Calculated properties

zinc blende cadmium(II) telluride in F-43m, no. 216, Ge_Cd, ground-state configuration in each charge state; r²SCAN (remark: not checked against measurements); transition level above valence band (+2/+1) 0.23 eV; pressure coefficient of the transition level's height above the valence band (+2/+1) -9 meV/GPa; pressure coefficient of the transition level's depth below the conduction band (+2/+1) 89 meV/GPa
hafnium zirconate (HfZrO4) in Pc, no. 7, Sc_Hf, spin state with total moment 1 μB for defect charge 0 and 0 μB for defect charge -1; HSE (remark: the same atoms are lower as another defect; the host itself traps this carrier about as well); transition level above valence band (0/-1) 0.73 eV; transition level below conduction band (0/-1) 4.89 eV
alpha-quartz silicon(IV) oxide in P3221, no. 154, B_i, spin state with total moment 0 μB for defect charge +3 and 1 μB for defect charge +2; r²SCAN (remark: one charge is never the lowest (negative U); an unsure charge correction; this method missed its lab check); transition level above valence band (+3/+2) 2.49 eV; transition level below conduction band (+3/+2) 4.11 eV
diamond cubic elemental silicon in Fd-3m, no. 227, Au_Si-B_Si associate, spin state with total moment 1 μB for defect charge +1 and 2 μB for defect charge 0; r²SCAN (remark: the spin is unsure; this method missed its lab check); transition level above valence band (+1/0) 0.14 eV; transition level below conduction band (+1/0) 0.64 eV
wurtzite cadmium monosulfide in P63mc, no. 186, Au_i; r2SCAN+rVV10 with HSE06 band edges + a hydrogenic model with r2SCAN's band mass (remark: a lower state may be missing; spin-orbit coupling matters here, and is left out; less sure for a partly filled d or f shell); transition level above valence band (+1/0) 2.20 eV; transition level below conduction band (+1/0) 0.03 eV
LiNbO3-type lithium metatantalate, Nb_Ta; DD-RSH-CAM (remark: less sure for a partly filled d or f shell); transition level above valence band (0/-1) 5.51 eV; transition level below conduction band (0/-1) 1.03 eV; transition level above valence band (-1/-2) 6.01 eV; transition level below conduction band (-1/-2) 0.53 eV
InAl3P4 in P-43m, interstitial F, an ordered alloy; r2SCAN with HSE06 band edges (remark: a lower state may be missing; the host's gap may be too narrow); transition level above valence band (+1/-1) 0.51 eV; transition level below conduction band (+1/-1) 1.89 eV
alpha-trisilicon tetranitride in P31c, no. 159, Er_Si, substitutional on Wyckoff letter c (multiplicity 6), nitrogen coordination number 4, mean neighbour distance 1.74 Å; G0W0 from r2SCAN + r2SCAN relaxation energies (remark: a charge may not be stable; the host's gap may be too narrow; the carriers may be the host's own; not converged with the cell's size; not checked against measurements; 4f levels left out); transition level above valence band (0/-1) 1.29 eV
red copper oxide (Cu2O) in Pn-3m, no. 224, Cl_O-N_O associate, ground-state configuration in each charge state; DD-r2SCAN (remark: not checked against measurements); transition level above valence band (+1/0) 0.13 eV; pressure coefficient of the transition level's height above the valence band (+1/0) -1 meV/GPa; pressure coefficient of the transition level's depth below the conduction band (+1/0) 22 meV/GPa
hafnium(IV) silicate (HfSiO4) in I41/amd, no. 141, Mn_Hf, spin state with total moment 4 μB for defect charge +1 and 3 μB for defect charge 0; DD-r2SCAN (remark: the spin is unsure); transition level above valence band (+1/0) 1.35 eV; transition level below conduction band (+1/0) 7.23 eV
4H-carborundum, substitutional As impurity at the Si site complexed with a substitutional vanadium impurity at the Si site, ground-state configuration in each charge state; HSE (remark: not checked against measurements); transition level above valence band (+1/0) 1.56 eV; pressure coefficient of the transition level's height above the valence band (+1/0) 14 meV/GPa; pressure coefficient of the transition level's depth below the conduction band (+1/0) -12 meV/GPa
F on As's site in free-standing monolayer arsenene (buckled honeycomb); HSE (remark: the same atoms are lower as another defect; such values missed their lab check); transition level above valence band (0/-1) 1.80 eV; transition level below conduction band (0/-1) 0.47 eV; transition level relative to the vacuum level (0/-1) -4.06 eV
zinc blende ZnTe, Co_Zn, ground-state configuration in each charge state; DD-r2SCAN (remark: not checked against measurements); transition level above valence band (0/-1) 1.64 eV; pressure coefficient of the transition level's height above the valence band (0/-1) -30 meV/GPa; pressure coefficient of the transition level's depth below the conduction band (0/-1) 135 meV/GPa
AlGaSb2 in P-4m2, no. 115, Sr_Al, chemically ordered alloy; DD-RSH-CAM (remark: spin-orbit coupling matters here, and is left out; may be too deep; this method missed its lab check); transition level above valence band (0/-1) 0.23 eV; transition level below conduction band (0/-1) 0.94 eV
cubic La2O3 in Ia-3, interstitial Ta; HSE (remark: a lower state may be missing; spin-orbit coupling matters here, and is left out; less sure for a partly filled d or f shell; r2SCAN misplaces the host's 4f levels; a charge may not be stable; the host's gap may be too narrow; this method missed its lab check); transition level above valence band (+1/0) 4.38 eV; transition level below conduction band (+1/0) 0.57 eV; transition level above valence band (0/-1) 4.52 eV; transition level below conduction band (0/-1) 0.43 eV
monoclinic HfO2 in P21/c, Ca on Hf's site next to interstitial H, net spin 1 μB at charge -2 and 0 μB at charge -3, in a metastable form at charge -2; HISS (remark: one charge is never the lowest (negative U); the pair isn't bound at some charges; this method missed its lab check); transition level above valence band (-2/-3) 3.62 eV; transition level below conduction band (-2/-3) 2.95 eV
anatase titanium(IV) oxide in I41/amd, no. 141, Ni_Ti; r2SCAN with HSE06 band edges (remark: less sure for a partly filled d or f shell; a charge may not be stable; the carriers may be the host's own; the host's gap is unsure; this method missed its lab check); transition level above valence band (+4/+3) 0.10 eV; transition level below conduction band (+4/+3) 3.53 eV
clausthalite (lead monoselenide), Zr_Pb; r2SCAN+rVV10 with HSE06 band edges + a hydrogenic model with r2SCAN's band mass (remark: spin-orbit coupling matters here, and is left out; less sure for a partly filled d or f shell; this method missed its lab check); transition level above valence band (+2/+1) 0.72 eV; transition level below conduction band (+2/+1) 0.00 eV; transition level above valence band (+1/0) 0.72 eV; transition level below conduction band (+1/0) 0.00 eV
vacancy–substitutional complex V_S–Si_Mo in a freestanding 2H-MoS2 sheet; HSE (remark: such values missed their lab check); transition level above valence band (-1/-2) 2.45 eV; transition level below conduction band (-1/-2) -0.23 eV; transition level relative to the vacuum level (-1/-2) -3.93 eV
Al4Sb3As in P-43m, no. 215, Li_Al, chemically ordered alloy; DD-RSH-CAM (remark: not converged with the cell's size; spin-orbit coupling matters here, and is left out); transition level above valence band (0/-1) 0.16 eV; transition level below conduction band (0/-1) 1.31 eV
additional titanium atom in the amorphous Si3N4 matrix, energetically preferred site of each cell, arithmetic mean over cells; PBEsol on r2SCAN geometries (remark: not checked against measurements; a learned potential made the glass; the guest binds to a flaw of the glass in some cells; this method may prefer other sites; inside a band); transition level above valence band (+4/+3) -0.24 eV
anosovite-type tritantalum pentanitride, Pb_Ta, 8f position, CN = 6 (N), average neighbour distance 2.09 Å; DD-RSH-CAM (remark: spin-orbit coupling matters here, and is left out; this method missed its lab check); transition level above valence band (+3/-1) 1.13 eV; transition level below conduction band (+3/-1) 1.18 eV
C-type yttrium sesquioxide, Ti_Y, 6-coordinate Y site, mean Y–O bond length 2.28 Å, spin-only moments 1 μB (charge 0) and 2 μB (charge -1); HISS (remark: this method missed its lab check); transition level above valence band (0/-1) 5.75 eV; transition level below conduction band (0/-1) 0.67 eV
tetragonal lead(II) titanate in P4mm, no. 99, Sr_Ti; HSE (remark: the host's gap is unsure); transition level above valence band (0/-2) 0.33 eV; transition level below conduction band (0/-2) 2.78 eV
silicon carbodiimide nitride (Si2CN4) in Aea2, no. 41, Ti_C; G0W0 from r2SCAN + r2SCAN relaxation energies (remark: less sure for a partly filled d or f shell; an unsure finite-size correction; the carriers may be the host's own; a charge may not be stable; the host's gap may be too narrow; not converged with the cell's size; not checked against measurements); transition level above valence band (-2/-3) 5.84 eV
Se-site Sb in free-standing 1T-SnSe2 single layer; r2SCAN+rVV10 + spin-orbit coupling (remark: the same atoms are lower as another defect; such values missed their lab check); transition level above valence band (+2/+1) -0.57 eV; transition level below conduction band (+2/+1) 1.65 eV; transition level relative to the vacuum level (+2/+1) -6.86 eV
additional iridium atom in the amorphous Na2Si2O5 matrix, energetically preferred site of each cell, arithmetic mean over cells; HSE06 on r2SCAN geometries (remark: not checked against measurements; a learned potential made the glass); transition level above valence band (+3/+2) 1.26 eV; transition level above valence band (+2/+1) 3.02 eV; transition level above valence band (+1/0) 3.51 eV; transition level above valence band (0/-1) 3.82 eV
cubic boron nitride, Be_B-H_i associate, ground-state configuration in each charge state; DD-r2SCAN (remark: the pair may not be bound; not checked against measurements); transition level above valence band (0/-2) 5.44 eV; pressure coefficient of the transition level's height above the valence band (0/-2) 9 meV/GPa; pressure coefficient of the transition level's depth below the conduction band (0/-2) -5 meV/GPa
wurtzite GaN in P63mc, Sn on Ga's site next to a vacancy of Ga, in its lowest form at each charge; r²SCAN (remark: not checked against measurements); transition level above valence band (0/-1) 1.07 eV; pressure coefficient of the transition level's height above the valence band (0/-1) -2 meV/GPa; pressure coefficient of the transition level's depth below the conduction band (0/-1) 37 meV/GPa
F-for-S substitution in suspended single-layer GeS with puckered (phosphorene-like) structure; dielectric-dependent range-separated hybrid r2SCAN (remark: such values missed their lab check); transition level above valence band (+1/0) 1.51 eV; transition level below conduction band (+1/0) 1.95 eV; transition level relative to the vacuum level (+1/0) -4.63 eV
Zn4SeS3 in P-43m, no. 215, P_i, chemically ordered alloy; G0W0 from r2SCAN + r2SCAN relaxation energies (remark: a lower state may be missing; an unsure finite-size correction; a charge may not be stable; the host's gap may be too narrow; not converged with the cell's size; not checked against measurements); transition level above valence band (+3/+2) 0.71 eV
B4 zinc monoxide, Ag_Zn-S_O associate, ground-state configuration in each charge state; r²SCAN (remark: its two charges lie on unlike sites or axes; not checked against measurements); transition level above valence band (0/-1) 0.80 eV; pressure coefficient of the transition level's height above the valence band (0/-1) -8 meV/GPa; pressure coefficient of the transition level's depth below the conduction band (0/-1) 19 meV/GPa